Computed values

Q: What does r²SCAN give for ZnTiN2 (Pna21)?
A: The calculated density is 4.90 g/cm^3, the energy relative to competing phases is -57 meV per atom and the E_coh per atom is 5.00 eV/atom.

Q: What does HSE give for cubic K2CdZnF6 (Fm-3m)?
A: The theoretical smallest direct gap is 5.60 eV and the theoretical band-gap energy (incl. SOC) is 5.59 eV.

Task: estimate the a photovoltaic cell's simulation (drift-diffusion, with G0W0's gap and AMSET on r2SCAN's bands) result for MgCdSe2 (Pmn21) (light: 450, lifetime: 1, gap: G0W0, bands: semilocal).
Answer: η_PV (450 nm laser illumination) 0.00 %

Task: estimate the r2SCAN+U result for MgMn5O8 (I-4m2).
Answer: atomic volume 11.1 Å³ per atom

Task: estimate the r2SCAN, Reuss's bound at 300 K result for tetragonal GdGaSn2 (P4/mmm).
Answer: r2SCAN Reuss-averaged bulk modulus at 300 K 60.3 GPa

Q: What does r²SCAN give for the orthorhombic LaSnBi (151) surface (Cmcm)?
A: The surface energy γ is 0.83 J m⁻².

Q: What does r²SCAN give for the h-TiAl2 (010) surface?
A: The work function Φ is 4.32 eV.

Task: estimate the r²SCAN result for monoclinic Gd2PtGe2 (C2/m).
Answer: G 54 GPa and Young modulus 138 GPa